Relaxed structures from a DFT study of interstitial O near the interface of ZrO2/SiO2 on Si(001)

They can include metastable forms and reference structures, such as a clean host or a free molecule. Learned potentials proposed many of the starting structures, and made any amorphous part.

A periodic cell (H4O131Si122Zr33, charge -2), relaxed in HSE06:
290
Lattice="10.8885 0 0 0 10.8885 0 1.0815 -0.3679 38.1182" pbc="T T T"
Si 2.116 7.001 0.347
O 8.455 8.174 0.34
Si 1.758 1.706 0.408
O 3.028 2.697 0.366
Si 4.141 3.883 0.404
Si 9.603 9.324 0.385
Si 7.394 6.959 0.533
Si 4.214 9.354 0.454
Si 7.585 1.815 0.598
Si 9.297 3.547 0.67
Si 0.375 8.12 1.579
Si 2.948 0.024 1.656
Si 5.786 2.792 1.74
Si 8.551 0.042 1.778
Si 3.091 5.457 1.799
Si 5.748 8.143 1.753
Si 0.219 2.698 1.865
Si 8.446 5.364 1.87
Si 4.379 1.361 3.023
Si 1.645 9.508 3.04
Si 1.631 4.127 3.111
Si 9.908 6.786 3.052
Si 7.115 9.549 3.078
Si 9.875 1.291 3.244
Si 7.042 4.1 3.228
Si 4.43 6.798 3.17
Si 5.715 -0.001 4.429
Si 3.014 2.717 4.41
Si 3.016 8.182 4.441
Si 8.494 8.15 4.402
Si 8.453 2.701 4.503
Si 0.301 5.457 4.496
Si 0.344 10.808 4.525
Si 5.729 5.457 4.578
Si 7.07 1.341 5.82
Si 1.685 1.354 5.823
Si 4.332 4.062 5.838
Si 9.817 4.082 5.843
Si 1.662 6.822 5.821
Si 7.14 6.827 5.845
Si 4.371 9.533 5.823
Si 9.819 9.479 5.834
Si 3.022 0.004 7.205
Si 8.443 -0.025 7.155
Si 0.295 2.705 7.179
Si 5.713 2.706 7.173
Si 2.992 5.448 7.178
Si 8.461 5.436 7.213
Si 0.284 8.133 7.198
Si 5.742 8.173 7.186
Si 9.789 1.341 8.52
Si 1.636 4.096 8.536
Si 7.064 4.063 8.539
Si 4.367 6.79 8.536
Si 1.638 9.51 8.537
Si 7.102 9.531 8.55
Si 4.382 1.367 8.566
Si 9.815 6.792 8.58
Si 5.757 0.007 9.907
Si 11.121 -0.045 9.873
Si 8.409 2.685 9.891
Si 3.019 2.765 9.885
Si 5.71 5.421 9.905
Si 11.161 5.418 9.924
Si 3.013 8.16 9.895
Si 8.433 8.156 9.923
Si 1.618 1.361 11.119
Si 9.74 4.063 11.236
Si 4.41 9.522 11.235
Si 7.082 1.342 11.328
Si 4.374 4.088 11.322
Si 1.643 6.799 11.255
Si 7.046 6.793 11.264
Si 9.766 9.516 11.311
Si 3.021 0.066 12.446
Si 11.107 2.632 12.477
Si 8.387 5.432 12.617
Si 3.014 5.497 12.649
Si 11.162 8.143 12.618
Si 8.379 -0.062 12.732
Si 5.729 2.708 12.704
Si 5.727 8.161 12.663
Si 1.571 4.024 13.751
Si 1.716 9.582 13.781
Si 4.324 1.297 13.98
Si 9.819 1.305 13.973
Si 9.773 6.789 13.97
Si 7.055 4.101 14.079
Si 4.297 6.912 14.086
Si 7.043 9.457 14.182
Si 2.655 2.497 15.111
Si 10.968 5.152 15.115
Si 0.592 0.154 15.19
Si 8.753 2.933 15.254
Si 3.321 8.766 15.269
Si 5.143 10.38 15.274
Si 5.882 5.752 15.354
Si 8.274 7.827 15.49
O 1.603 1.358 15.616
O 9.877 4.05 15.706
O 7.096 6.746 15.798
H 0.863 5.776 16.201
O 3.034 3.299 16.465
O 8.199 2.162 16.582
O 11.236 10.229 16.589
H 5.433 -0.086 16.673
O 5.111 5.406 16.742
O 2.536 8.667 16.735
O 8.948 8.109 16.96
Si 1.317 9.363 17.584
O 6.456 3.542 17.865
Si 2.56 3.38 18.014
O 10.031 5.931 18.016
Si 7.838 2.719 18.067
O 1.046 3.997 18.117
Si 5.303 4.64 18.15
Si 9.802 7.522 18.226
O 11.255 8.235 18.239
O 9.193 3.504 18.528
O 2.611 1.913 18.652
O 3.814 4.207 18.653
Si 10.478 4.515 18.694
O 1.966 10.276 18.741
O 7.396 1.554 19.065
O 5.942 5.55 19.311
Si 2.021 0.762 19.613
O 9.009 7.798 19.627
O 11.388 1.224 19.956
O 6.551 10.13 20.065
O 10.689 4.762 20.257
Si 7.445 0.579 20.356
O 9.042 0.287 20.51
Si 6.33 5.23 20.858
O 2.882 0.607 20.955
Si 10.315 1.042 21.132
O 7.768 4.566 21.139
Si 9.15 8.043 21.235
Zr 5.869 8.857 21.42
O 5.202 4.219 21.469
O 6.314 6.716 21.505
O 10.327 8.993 21.61
O 3.148 5.795 21.688
O 4.012 8.244 21.671
O 6.984 1.214 21.751
O 9.972 2.444 21.93
Zr 9.676 4.503 21.886
O 7.812 8.617 22.043
O 9.266 6.627 22.062
O 2.8 3.18 22.228
Si 3.81 4.425 22.235
O 1.462 7.725 22.213
O 10.94 0.297 22.424
Si 2.947 7.249 22.365
O 5.215 10.336 22.703
Zr 3.123 1.073 22.889
O 11.226 4.843 23.222
Zr 11.502 9.245 23.199
Zr 7.539 6.72 23.346
O 2.509 9.981 23.387
Zr 6.465 0.876 23.668
O 4.827 2.006 23.685
O 1.52 1.837 23.787
O 6.409 5.128 23.815
O 3.761 4.698 23.87
O 8.795 4.899 23.961
O 3.306 7.313 24.036
O 5.811 7.729 23.996
Zr 10.354 1.552 24.053
O 8.325 2.003 24.06
Zr 1.805 3.842 24.231
Zr 4.326 9.307 24.319
O 8.674 7.455 24.839
O 11.386 7.823 24.75
O 10.56 10.624 24.823
Zr 10.337 6.012 24.861
Zr 7.422 3.647 25.007
Zr 4.961 6.021 24.988
O 6.163 10.152 25.034
O 3.667 0.356 25.217
O 10.922 3.115 25.312
O 6.483 1.703 25.64
O 1.298 5.49 25.576
O 5.541 4.088 25.846
O 2.652 3.025 25.93
Zr 4.507 2.238 26.044
Zr 2.05 7.331 26.112
O 3.62 8.767 26.175
O 6.586 6.317 26.363
O 3.686 6.056 26.551
O 8.516 9.728 26.618
O 9.646 6.013 26.727
O 7.943 3.77 26.893
Zr 8.21 7.586 26.862
Zr 10.416 10.443 26.905
Zr 6.683 10.584 26.946
O 1.4 0.79 26.959
O 1.159 9.114 27.013
O 9.86 1.495 27.084
Zr 2.909 10.43 27.128
Zr 0.832 2.717 27.221
O 4.723 0.638 27.479
Zr 6.371 4.776 27.806
O 6.487 8.745 27.862
O 4.891 3.274 28.033
O 7.268 1.124 28.212
O 1.812 6.891 28.155
O 9.813 7.906 28.202
O 10.283 3.978 28.331
O 2.19 3.674 28.365
Zr 8.829 2.497 28.517
Zr 3.148 5.426 28.542
O 7.748 6.277 28.668
Zr 9.736 5.875 28.965
O 5.098 6.037 28.953
O 10.498 10.335 28.956
O 2.696 9.715 29.066
Zr 11.564 8.498 29.156
Zr 5.551 1.766 29.294
O 11.583 1.861 29.442
O 7.192 3.498 29.414
Zr 5.999 7.772 29.571
O 5.58 -0.191 29.938
O 3.58 1.473 29.852
O 10.922 6.877 30.227
Zr 2.162 2.887 30.327
O 9.1 1.871 30.386
O 2.765 4.993 30.39
Zr 3.816 10.349 30.632
Zr 10.712 0.456 30.755
O 4.576 8.386 30.846
O 7.345 7.915 30.914
O 9.316 4.654 30.992
O 11.467 9.336 31.027
O 5.644 2.656 31.178
Zr 7.693 3.227 31.508
O 11.752 3.77 31.659
O 1.653 0.884 31.801
O 3.258 3.25 32.202
Si 10.431 4.535 32.164
O 9.605 -0.003 32.373
O 4.176 0.911 32.438
O 2.191 7.29 32.357
Si 4.649 2.495 32.471
O 6.992 4.775 32.487
Zr 2.412 5.231 32.541
Zr 11.08 7.945 32.466
Si 7.591 8.207 32.488
O 7.574 1.598 32.592
O 4.287 5.912 32.56
O 3.073 9.745 32.641
O 11.067 5.87 32.781
O 9.107 7.841 32.75
O 7.243 9.762 32.816
Zr 4.061 7.771 32.947
Si 2.685 0.395 32.983
Si 8.179 0.201 33.111
O 6.437 7.288 33.314
O 9.883 3.595 33.393
O 5.342 2.833 33.812
Si 6.661 5.652 33.793
O 11.326 8.923 34.202
O 2.412 0.872 34.467
O 2.336 5.332 34.532
O 8.071 5.773 34.57
O 8.194 0.321 34.735
O 5.646 4.995 34.846
O 3.704 7.54 34.897
Si 10.368 3.473 34.975
O 11.869 2.882 35.208
Si 5.351 3.424 35.419
Si 2.362 2.075 35.585
O 9.278 2.517 35.639
O 3.717 2.921 35.625
Si 2.661 6.497 35.584
O 6.621 2.335 35.734
O 10.244 4.931 35.672
O 9.675 7.521 35.665
Si 11.066 8.35 35.676
Si 7.996 1.54 35.782
Si 9.063 6.045 35.771
O 1.351 7.332 36.057
O 2.204 1.282 37.02
O 5.489 4.016 37.046
O 10.988 9.393 36.952
O 3.043 5.859 37.051
O 8.239 5.944 37.179
O 8.181 0.883 37.264
H 5.946 9.575 37.374
H 10.92 3.614 37.492
O 4.2 7.87 38.109

A periodic cell (H4O130Si122Zr33), relaxed in r2SCAN:
289
Lattice="10.8885 0 0 0 10.8885 0 1.0815 -0.3679 38.1182" pbc="T T T"
O 8.469 8.172 0.237
O 3.035 2.732 0.261
Si 1.752 1.76 0.422
Si 4.153 3.916 0.371
Si 2.12 7.003 0.388
Si 9.627 9.315 0.352
Si 4.201 9.362 0.421
Si 7.38 6.991 0.523
Si 7.595 1.816 0.596
Si 9.307 3.562 0.643
Si 2.945 0.044 1.623
Si 0.376 8.129 1.586
Si 5.792 2.811 1.71
Si 5.747 8.18 1.739
Si 8.579 0.044 1.752
Si 8.448 5.386 1.832
Si 3.116 5.463 1.808
Si 0.223 2.741 1.877
Si 4.382 1.379 2.998
Si 9.902 6.795 3.045
Si 1.654 9.532 3.028
Si 1.644 4.151 3.123
Si 7.129 9.571 3.063
Si 9.888 1.303 3.232
Si 7.05 4.119 3.203
Si 4.449 6.822 3.164
Si 5.725 0.024 4.411
Si 3.025 2.728 4.405
Si 3.025 8.202 4.429
Si 8.498 8.167 4.396
Si 8.459 2.716 4.484
Si 0.307 5.482 4.495
Si 0.355 10.827 4.518
Si 5.746 5.474 4.566
Si 1.697 1.368 5.819
Si 7.078 1.363 5.808
Si 4.346 4.08 5.827
Si 9.824 4.095 5.832
Si 1.671 6.847 5.816
Si 7.149 6.842 5.841
Si 9.827 9.496 5.825
Si 4.383 9.552 5.809
Si 8.451 -0.005 7.145
Si 3.035 0.018 7.199
Si 0.304 2.721 7.172
Si 5.724 2.726 7.166
Si 3.003 5.467 7.167
Si 8.472 5.451 7.207
Si 0.293 8.155 7.194
Si 5.75 8.191 7.178
Si 9.798 1.358 8.515
Si 1.647 4.114 8.527
Si 7.074 4.081 8.535
Si 4.377 6.807 8.53
Si 1.648 9.527 8.535
Si 7.112 9.549 8.54
Si 4.395 1.383 8.558
Si 9.826 6.809 8.573
Si 5.768 0.022 9.902
Si 11.131 -0.027 9.871
Si 8.418 2.702 9.887
Si 3.031 2.781 9.876
Si 0.284 5.436 9.918
Si 5.721 5.439 9.903
Si 3.022 8.174 9.893
Si 8.444 8.175 9.916
Si 1.632 1.379 11.114
Si 9.751 4.082 11.23
Si 4.421 9.536 11.23
Si 7.093 1.356 11.325
Si 4.385 4.1 11.317
Si 1.651 6.814 11.255
Si 7.059 6.814 11.26
Si 9.774 9.533 11.31
Si 3.034 0.083 12.442
Si 11.118 2.651 12.47
Si 3.022 5.504 12.646
Si 8.404 5.456 12.614
Si 11.17 8.161 12.62
Si 8.387 -0.045 12.735
Si 5.739 2.719 12.702
Si 5.738 8.176 12.664
Si 1.578 4.035 13.755
Si 1.728 9.601 13.777
Si 4.336 1.308 13.984
Si 9.835 1.324 13.966
Si 9.787 6.809 13.982
Si 7.07 4.119 14.067
Si 4.306 6.915 14.08
Si 7.047 9.479 14.192
Si 2.662 2.503 15.107
Si 10.987 5.173 15.125
Si 0.603 0.17 15.188
Si 8.776 2.965 15.235
Si 5.893 5.758 15.346
Si 3.324 8.761 15.261
Si 5.141 10.39 15.292
Si 8.273 7.842 15.492
O 1.617 1.367 15.658
O 9.897 4.071 15.741
O 7.099 6.755 15.819
H 0.888 5.798 16.211
O 3.063 3.327 16.453
O 8.198 2.192 16.56
O 11.22 10.218 16.578
H 5.423 -0.074 16.694
O 5.13 5.394 16.745
O 2.514 8.619 16.721
O 8.93 8.121 16.982
Si 1.301 9.334 17.551
O 6.462 3.531 17.942
Si 7.858 2.715 18.05
Si 2.578 3.385 17.992
O 10.018 5.921 18.018
O 1.056 3.984 18.119
Si 5.303 4.638 18.151
Si 9.79 7.514 18.223
O 11.239 8.233 18.265
O 2.646 1.905 18.615
O 9.209 3.485 18.559
O 3.815 4.213 18.673
Si 10.489 4.506 18.673
O 1.976 10.248 18.705
O 7.464 1.497 19.013
O 5.921 5.568 19.328
Si 2.036 0.745 19.536
O 8.994 7.758 19.648
O 11.412 1.229 19.912
O 6.603 10.095 20.025
Si 7.496 0.55 20.305
O 10.71 4.766 20.25
O 9.082 0.234 20.534
Si 6.323 5.184 20.849
O 2.903 0.555 20.886
Si 10.367 1.012 21.101
O 7.773 4.544 21.138
Si 9.145 8.006 21.245
Zr 5.9 8.802 21.335
O 5.227 4.14 21.473
O 6.288 6.653 21.556
O 10.31 8.974 21.632
O 7.011 1.221 21.688
O 3.192 5.738 21.735
Zr 9.684 4.471 21.85
O 10 2.404 21.923
O 4.048 8.218 21.951
O 7.79 8.581 22.05
O 9.275 6.601 22.1
O 2.783 3.125 22.186
Si 3.832 4.337 22.234
O 1.456 7.636 22.25
O 11.06 0.289 22.385
Si 2.936 7.156 22.453
O 5.291 10.283 22.63
Zr 3.077 1.008 22.802
O 11.249 4.823 23.21
Zr 11.502 9.206 23.199
Zr 7.525 6.633 23.368
O 2.51 9.932 23.354
Zr 6.524 0.84 23.585
O 4.821 1.937 23.64
O 1.561 1.812 23.844
O 3.801 4.551 23.898
O 6.405 5.013 23.886
Zr 10.378 1.531 24.019
O 8.804 4.871 23.99
O 8.357 1.981 24.053
O 3.269 7.172 24.126
O 5.815 7.617 24.099
Zr 1.792 3.827 24.23
Zr 4.358 9.19 24.209
Zr 10.36 6.01 24.833
O 8.674 7.456 24.838
O 11.406 7.819 24.791
O 10.568 10.595 24.809
O 6.166 10.129 24.965
Zr 7.46 3.61 25.09
Zr 4.957 5.927 25.052
O 3.64 0.3 25.163
O 10.907 3.097 25.322
O 6.518 1.668 25.604
O 1.315 5.455 25.587
Zr 4.461 2.192 25.772
O 2.644 3.024 26.006
O 5.539 4.009 25.995
O 3.654 8.745 26.142
Zr 2.075 7.294 26.151
O 6.627 6.288 26.392
O 3.712 6.005 26.643
O 8.537 9.77 26.585
O 9.693 5.998 26.714
Zr 6.726 -0.251 26.85
Zr 8.231 7.597 26.849
Zr 10.452 10.42 26.892
O 1.397 0.783 26.957
O 7.94 3.767 26.998
O 1.211 9.113 27.016
Zr 2.948 10.445 27.038
O 9.849 1.473 27.113
Zr 0.846 2.733 27.227
O 4.66 0.855 27.418
O 6.494 8.796 27.73
Zr 6.413 4.912 27.937
O 1.824 6.857 28.221
O 9.891 7.939 28.153
O 7.203 1.141 28.262
O 10.297 3.951 28.353
Zr 8.826 2.492 28.527
O 4.791 3.669 28.457
O 2.119 3.771 28.468
Zr 3.282 5.441 28.646
O 7.882 6.25 28.665
Zr 9.821 5.883 28.911
O 5.137 6.365 29.004
O 2.697 9.685 29.047
O 10.507 10.324 28.997
Zr 5.488 1.898 29.208
Zr 11.628 8.504 29.157
O 11.606 1.838 29.457
O 7.189 3.477 29.479
Zr 5.829 8.219 29.573
O 5.416 10.462 29.751
O 3.57 1.472 29.879
Zr 2.16 2.883 30.324
O 10.923 6.928 30.306
O 9.129 1.871 30.436
O 2.886 5.053 30.571
Zr 3.669 10.381 30.636
Zr 10.679 0.443 30.761
O 7.265 8.031 30.824
O 9.277 4.676 30.992
O 4.464 8.48 31.088
O 11.602 9.332 31.073
O 5.622 2.546 31.197
Zr 7.675 3.18 31.526
O 11.698 3.75 31.678
O 1.64 0.903 31.815
Si 10.354 4.526 32.165
O 3.265 3.257 32.279
O 9.541 -0.158 32.355
O 6.894 4.773 32.439
O 2.44 7.134 32.447
Zr 10.954 7.939 32.406
Si 7.474 8.185 32.418
O 4.122 0.875 32.498
Si 4.649 2.444 32.507
O 7.559 1.523 32.581
Zr 2.23 5.11 32.571
O 8.995 7.767 32.673
O 11.084 5.839 32.806
O 2.927 9.771 32.849
O 7.143 9.709 32.871
Si 8.139 0.13 33.133
Si 2.604 0.465 33.059
Zr 3.98 8.093 33.123
O 6.257 7.231 33.186
O 9.787 3.606 33.387
O 5.386 2.789 33.822
Si 6.622 5.634 33.764
O 11.307 8.874 34.13
O 2.307 0.932 34.523
O 2.583 5.29 34.489
O 8.002 5.82 34.539
O 8.159 0.285 34.746
O 5.51 5.017 34.73
Si 10.309 3.49 34.984
O 3.749 7.538 34.983
O 11.857 3.005 35.147
Si 5.33 3.43 35.427
Si 2.308 2.157 35.626
O 9.279 2.468 35.618
O 3.698 2.944 35.589
O 10.158 4.957 35.64
Si 2.698 6.445 35.62
O 9.622 7.544 35.585
Si 11.052 8.303 35.625
Si 7.977 1.514 35.802
O 6.628 2.364 35.752
Si 8.99 6.082 35.768
O 1.295 7.194 35.879
O 11.066 9.335 36.894
O 2.12 1.382 37.044
O 5.477 4.087 36.998
O 3.004 5.832 37.085
O 8.16 5.989 37.153
O 8.175 0.852 37.264
H 5.919 9.566 37.322
H 10.941 3.598 37.455
O 4.198 7.856 38.059
